Computed values

crystal, symmetry, system, method, remark, result
B2 PdIn, -, -1.6% uniaxial strain along [110], DFT (LDA), -, "density of states within about 0.2 eV of the Fermi level 0.342 states/eV per atom; mean Fermi velocity 10.15 10⁵ m/s; energy relative to the unstrained cell 1.010 meV/atom; uniaxial stress, positive in tension -1.583 GPa"
Hf2NbBi, P4/mmm, -, rVV10, -, density of states within about 0.2 eV of the Fermi level 0.697 states/eV per atom; mean Fermi velocity 4.317 10⁵ m/s
AgBrCl, P21/m, +2% uniaxial strain along [010], DFT (LDA), -, density of states within about 0.2 eV of the Fermi level 0.704 states/eV per atom
Sc6Sn2C, P-3m1, -, DFT-PBEsol, -, density of states within about 0.2 eV of the Fermi level 1.260 states/eV per atom; shear modulus (Hill average) 50.71 GPa; Young's modulus (Hill average) 125.1 GPa; elastic constant C11 155.9 GPa; elastic constant C12 41.93 GPa; elastic constant C13 40.41 GPa
Hf2Ta2CN3, Cmmm, -, DFT-PBEsol, -, density of states within about 0.2 eV of the Fermi level 0.327 states/eV per atom; shear modulus (Hill average) 170.4 GPa; Young's modulus (Hill average) 430.0 GPa; Poisson's ratio (Hill average) 0.261; longitudinal speed of sound in a polycrystal 6.043 km/s; transverse speed of sound in a polycrystal 3.434 km/s
Lu2RuNi3, R-3m, "-3.6% biaxial strain in the (10-10) plane, other dimensions held", DFT-PBEsol, -, "density of states within about 0.2 eV of the Fermi level 0.829 states/eV per atom; energy relative to the unstrained cell 47.58 meV/atom; mean in-plane stress, positive in tension -15.88 GPa"
MoS3, Imma, -2% biaxial strain in the (001) plane, r2SCAN+SOC, -, "density of states within about 0.2 eV of the Fermi level 0.708 states/eV per atom; energy relative to the unstrained cell 8.659 meV/atom; mean in-plane stress, positive in tension -3.419 GPa"
Au3GaAlSb5, R3m, on the lattice of In3GaAlSb5, DFT-r2SCAN, -, density of states within about 0.2 eV of the Fermi level 0.580 states/eV per atom
Zr4CN3, Pm, on the lattice of Nb4CN3, DFT-HSE06, -, density of states within about 0.2 eV of the Fermi level 0.264 states/eV per atom
Ta3W2Cu, P4/mmm, -, DFT-r2SCAN, -, density of states within about 0.2 eV of the Fermi level 0.923 states/eV per atom
YScZn2, P4/mmm, -, DFT-PBEsol, -, density of states within about 0.2 eV of the Fermi level 1.011 states/eV per atom; mean Fermi velocity 2.447 10⁵ m/s; shear modulus (Hill average) 39.87 GPa; Young's modulus (Hill average) 101.5 GPa; elastic constant C11 103.0 GPa; elastic constant C12 59.56 GPa
AgAu2, C2/m, -, DFT-PBEsol, -, density of states within about 0.2 eV of the Fermi level 0.266 states/eV per atom
MnCo5, P-62m, -, optB88-vdW, doubtful, density of states within about 0.2 eV of the Fermi level 1.262 states/eV per atom; spin polarisation near the Fermi level -15.95 %; largest spin moment on one atom 1.890 μB
SrSnZnSb2, Cmc21, on the lattice of BaSnZnSb2, optB88-vdW, -, density of states within about 0.2 eV of the Fermi level 0.136 states/eV per atom
La2MnCoSi6, Amm2, -2.25% biaxial strain in the (001) plane, DFT-HSE06, -, "density of states within about 0.2 eV of the Fermi level 0.272 states/eV per atom; energy relative to the unstrained cell 12.73 meV/atom; mean in-plane stress, positive in tension -5.492 GPa"
SrLaIr2P2, P-3m1, -, DFT-PBEsol, -, density of states within about 0.2 eV of the Fermi level 0.811 states/eV per atom; shear modulus (Hill average) 38.84 GPa; Young's modulus (Hill average) 104.7 GPa; elastic constant C11 210.2 GPa; elastic constant C12 139.0 GPa; elastic constant C13 67.75 GPa